conversion of H2O* and O* into 2 OH* on CoAl(110) terminated by both aluminum and cobalt | harmonic transition-state theory on optB88-vdW//rev-vdW-DF2 (remark: the same calculation in rev-vdW-DF2 missed its lab check on barriers) | log10 of the site-normalized backward rate constant in s⁻¹ at unit coverages, 300 °C: 10.4
gaseous [MoCl5]2 | PBE0-D3(BJ) (remark: a ground state's spin is unsure) | electric dipole moment: 0.00 D | ε_HOMO: -7.94 eV | calculated E_gap (HOMO-LUMO): 2.48 eV | ZPE: 38.8 kJ/mol | standard molar entropy S°_m(298 K): 607 J/(mol K) | harmonic wavenumber of the strongest infrared band: 407 cm-1
adsorbed HCO on the Mo–Si-terminated t-MoSi2(110) surface (t = tetragonal) | rev-vdW-DF2 | minimum bond length from adsorbed-species carbon to surface silicon: 1.87 Å | minimum bond length from adsorbed-species carbon to surface molybdenum: 2.17 Å | minimum bond length from adsorbed-species oxygen to surface silicon: 1.84 Å | minimum bond length from adsorbed-species oxygen to surface molybdenum: 2.19 Å | carbon–hydrogen bond length in the adsorbate: 1.10 Å | carbon–oxygen bond length in the adsorbate: 1.41 Å
gaseous GeCl2(NEt2), name: dichloro(diethylamido)germanium | ωB97M-V without VV10//ωB97X-D3(BJ) | μ: 3.86 D
single adsorbed Cu atom on Cu(111) surface-alloyed with Si to 25% of the top layer | transition-state theory on PBEsol with r2SCAN+rVV10's prefactor (remark: not checked against measurements; the added element's arrangement is assumed) | single-path hopping rate in the most favorable direction at 25 °C: 3.6e+08 s⁻¹ | single-path hopping rate in the most favorable direction at 100 °C: 2.1e+09 s⁻¹ | single-path hopping rate in the most favorable direction at 250 °C: 1.6e+10 s⁻¹ | single-path hopping rate in the most favorable direction at 400 °C: 5e+10 s⁻¹
α-quartz SiO2 [P3221], Re on Si's site, net spin 1 μB at charge 0 and 2 μB at charge -1, in a metastable form at charge -1 | r²SCAN (remark: such values missed their lab check) | energy released on relaxing charge state 0 from the equilibrium geometry of charge state -1 to its own: 1.32 eV | HR factor, q = 0, starting at the q = -1 geometry: 36 | energy of the effective phonon mode at charge 0, 1D configuration coordinate for the 0/-1 transition: 30 meV | energy released on relaxing charge state -1 from the equilibrium geometry of charge state 0 to its own: 1.40 eV | HR factor, q = -1, starting at the q = 0 geometry: 35 | energy of the effective phonon mode at charge -1, 1D configuration coordinate for the 0/-1 transition: 33 meV
polar orthorhombic (Pca21) HfO2 with Al on 3.12% of the cation sites, Gd on 3.12% of the cation sites and compensating vacancies on 1.56% of the O sites, stress-free, one quasi-random Hf30AlGdO63 cell, uniform polarization reversal with oxygen crossing the cation planes, through Pbcm | DFT-LDA (remark: not checked against measurements) | polarisation switching barrier: 141.5 meV per formula unit | energy of the switched state relative to the initial state, with the dopant sites unchanged: -1.0 meV per formula unit | half of the polarisation reversal 2P_s along the c-axis: 69.4 μC cm⁻²
WSi2 (tungsten silicide), [1-10]-oriented step edge on the (110) face, C11b structure, unreconstructed, one layer high, from the vicinal (1 1 -1) surface with terraces 7.8 Å wide, lowest-energy edge termination in PBEsol at midway chemical potentials, whose least coordinated atom is Si with 5 neighbours, with 1 more Si atom per period than the crystal and its terraces would have | GGA-PBEsol | relaxation-induced lowering of the step energy E_step per repeat unit along the edge: 64 meV | additional missing neighbours per period along the step compared with the terraces (within 3.13 Å): 4 | periodicity L along the step direction: 4.53 Å | height of the surface step: 2.27 Å
an O vacancy with added S near the interface of amorphous SiO2 on amorphous InGaZnO4 (model 2), 1.3 Å into the amorphous InGaZnO4 from interface 2 | HSE (remark: one site in one model; this method missed its lab check) | Fermi-contact term A_iso for S-33, atom of highest spin density, q = +1: 60.3 MHz
4H-SiC [P63mc, hexagonal], substitutional Cu impurity at the C site (CuC), neutral defect at the carbon k site in 4H, 3 unpaired spins | HSE06 (partly with r2SCAN force constants) + T-matrix (remark: not checked against measurements; leaves out scattering by the defect's spin or reorientation; from a small supercell, whose images affect the defect strongly) | resonant frequency of phonon–defect scattering: 4.0 THz
amorphous InGaZnO4 quenched at 270 K/ps, In atom (with a share of the trapped electrons; neighbours O at 2.09, 2.13 and 2.36 Å; nearest metal In at 2.74 Å; 2.5 Å from the defect) at an O vacancy holding one H (charge -1; as H on metal; the missing O was bonded to 2 In and 2 Zn; nearest metals Zn at 1.9 Å, In at 2.0 Å, In at 2.5 Å, Zn at 2.8 Å and In at 3.5 Å) | HSE06 on r2SCAN geometries (remark: such values missed their lab check, which had only other elements; a learned potential made the glass; metals trap two of the electrons, and in HSE06 such forms are almost never as stable as charge +1; includes a lasting rearrangement of the glass) | ¹¹⁵In nuclear quadrupole coupling constant (C_Q): -428 MHz | electric-field-gradient (EFG) asymmetry η: 0.82
interstitial H in a non-crystalline In-Ga-Zn mixed oxide (In:Ga:Zn = 1:4:1 by moles of metal), model 5 (174 atoms/cell) | HISS (remark: a learned potential made the glass; the activation energy is too high, to judge by measurements; the highest saddle's energy is only estimated) | migration energy for long-range transport measured from the global-minimum site, charge state +1: 1.63 eV
zircon-type HfSiO4, substitutional Al impurity at the Si site (AlSi) | r2SCAN with HSE06 band edges + a polaron self-interaction correction (remark: this method missed its lab check on levels) | ZPL of the conduction-band-to-defect transition (initial charge state 0): 6.08 eV | relaxation energy E_rel (electron capture, initial charge 0): 1.23 eV | mean phonon energy ħω for electron capture at q = 0: 61 meV | lower bound to the Huang-Rhys S factor for electron capture at a centre in charge state 0: 20.2 | classical barrier for nonradiative electron capture in the 0 charge state: 4.76 eV | emission bandwidth at 300 K for electron capture by a center of charge 0: 0.71 eV
cubic Y2O3 [Ia-3, cubic], substitutional Si impurity at the Y site (SiY), charge -1, C1 symmetry, local vibrational mode: the highest of 3 | r²SCAN (remark: its lab check passed, but had no case like this) | change in harmonic wavenumber when the defect's silicon-28 atom is replaced by silicon-30: -9.5 cm-1
amorphous Ga-Zn-O with Ga:Zn = 2:1, O atom (bonded to 3 Ga at 1.88 to 1.95 Å), quenched sample no. 1, free of defects | r2SCAN with semicore states (remark: such values missed their lab check; a learned potential made the glass) | C_Q(¹⁷O): 6.76 MHz
Cl segregant at the Ti-terminated Rh(111)/TiN(111) coincidence interface, A = 1.00 nm² per solute, coincidence lattice of 16:13 surface meshes, azimuthal rotation 13.9°, TiN strained by -0.4% and -0.4% | RPBE (remark: not checked against measurements; an idealized interface, with no sites tried inside the TiN) | impurity segregation energy from substitutional solution in bulk rhodium, energetically most favourable site (negative if bound): -0.76 eV
adsorbed CHCHCHCHCHO on Co(0001) | RPBE//rev-vdW-DF2 (remark: the same calculation in rev-vdW-DF2 missed its lab check) | formation energy relative to CH4(g), H2O(g) and H2(g): 7.35 eV
product adduct of the vapor-phase abstraction step WF6 + SiCl3 → WF5 + SiCl3F, S = 1/2 | PBE0-D3(BJ)//ωB97X-D3(BJ) (remark: not checked against measurements; strong spin-orbit coupling is left out) | enthalpy minus the summed enthalpies of the isolated reactants, all at 298 K: -159.0 kJ/mol
gas-phase ion-pair formation e⁻ + (CH2SiH2)2 → C2H7Si2⁺ (SMILES [CH]1[SiH2]C[SiH2]1) (rearranged) + H⁻ + e⁻, parent molecule: 1,3-disilacyclobutane | PBE0-D3(BJ)//ωB97X-D3(BJ) (remark: not checked against measurements) | thermochemical threshold at 0 K: 10.00 eV
aqueous reaction CH3COOH + Ga(OH)2(PH2)(H2O) → Ga(OH)2(OC(O)(CH3))(H2O) + PH3, un-ionized molecules at 1 M in pure water, without explicit solvation | PBE0-D3(BJ)/SMD//B3LYP-D4 (remark: checked against only a few measurements) | G(products) − G(reactants) at 25 °C: -27.3 kJ/mol
bare MgO(100), reaction Mg* + CH3OH(g) → Mg(OCH3)* + H* (on O) at a top Mg atom (originally bonded to 5 O), 1.41 nm² cell | HSE06-D3(BJ)//r2SCAN+rVV10 (remark: not checked against measurements; a state may be metastable) | reaction energy of the ligand uptake step: 0.44 eV
MoCl5 adsorbed on Mo(110) precovered with 10.7 O per nm², 1.12 nm² cell | rev-vdW-DF2 (remark: the layer rearranges into a higher form than its reference, and a lower one may exist; it may split as it lands; the layer has a lower arrangement that the search missed) | d_min(Mo_ads-Mo_surf): 2.88 Å | minimum bond length from adsorbed-species chlorine to surface molybdenum: 2.46 Å | longest molybdenum-chlorine bond length in the adsorbate: 2.60 Å
Ru(0001), with a quarter layer of O in hcp hollows (2×2), N atom (in N2; bonded to N) of reacted N2O (split into N2 (on Ru) and O (on Ru)), coverage 0.99 per nm² | r2SCAN ΔSCF on r2SCAN+rVV10 geometries (remark: not checked against measurements; other products may be lower) | N 1s core-level shift (CLS) in binding energy from N bonded to N in the free N2O molecule, after addition of the adsorbate-free work function: -4.45 eV | initial-state contribution to the N 1s core-level shift relative to N bonded to N in gas-phase N2O (work function of the adsorbate-free surface added): 0.46 eV | final-state contribution to the N 1s core-level shift relative to N bonded to N in gas-phase N2O after adding the work function of the adsorbate-free surface: -4.91 eV
dissociation of C4F10 into CF3CFCF2CF3 and F in the gas phase, parent molecule: decafluorobutane | B2GP-PLYP-D3(BJ)//ωB97X-D3(BJ) (remark: not checked against measurements) | ΔE_diss(0 K): 4.79 eV